{"compound": "Mg2GeSnN4", "space_group": "Pc", "method": "PET-MAD-S 1.6 (machine-learned potential)", "shear modulus (Hill average) [GPa]": 77.70, "Young's modulus (Hill average) [GPa]": 196.4, "highest zone-centre vibration of the computed cell [cm⁻¹]": 726.4}
{"compound": "WCrO6", "space_group": "Imma", "method": "PET-OMat-S (machine-learned potential)", "remark": "doubtful: it relaxed to a cell whose proportions differ from the given one's by over 8%", "shear modulus (Hill average) [GPa]": 30.48, "Young's modulus (Hill average) [GPa]": 72.04, "highest zone-centre vibration of the computed cell [cm⁻¹]": 1011, "Poisson's ratio (Hill average)": 0.182, "longitudinal speed of sound in a polycrystal [km/s]": 4.261, "transverse speed of sound in a polycrystal [km/s]": 2.657}
{"compound": "SrLiAl", "space_group": "P63/mmc", "method": "SevenNet-l3i5 (machine-learned potential)", "shear modulus (Hill average) [GPa]": 12.69, "Young's modulus (Hill average) [GPa]": 32.05, "elastic constant C11 [GPa]": 48.79, "elastic constant C12 [GPa]": 20.00, "elastic constant C13 [GPa]": 11.91, "elastic constant C33 [GPa]": 28.21}
{"compound": "Zr3C", "space_group": "P6322", "method": "MACE-MPA-0 (machine-learned potential)", "shear modulus (Hill average) [GPa]": 39.29, "Young's modulus (Hill average) [GPa]": 105.5, "elastic constant C11 [GPa]": 160.2, "elastic constant C12 [GPa]": 88.13, "elastic constant C13 [GPa]": 77.96, "elastic constant C33 [GPa]": 202.2}